DFT results

## InAuS3 (indium gold sulfide) [C2/c], -2.4% biaxial strain in the (100) plane
HSE06@PBE results
calculated lowest direct bandgap: 1.417 eV

## Li2ZnCdP2 (lithium zinc cadmium phosphide) [P-4m2], -2% uniaxial strain along [100]
PBE+D3(BJ) results
calculated lowest direct bandgap: 0.881 eV